Calculations on a Zn atom (bonded to 4 O; 3.94 Å from the defect) at interstitial H (charge -1; as H on metal; nearest metals In at 1.8 Å, Zn at 2.0 Å, In at 2.2 Å, In at 2.7 Å and Zn at 2.8 Å) in amorphous-phase InGaZnO4 with r2SCAN (remark: not checked against measurements; a learned potential made the glass; usually not the lowest form at this charge; without the cell's charged background, about 0.2 eV higher per unit of positive charge; with the core hole its sign may differ) yield an initial-state Zn 1s binding-energy shift (relative to its element's mean in the defect-free film) of 0.06 eV and an initial-state Zn 1s binding-energy shift (relative to the same atom without the defect) of -0.04 eV.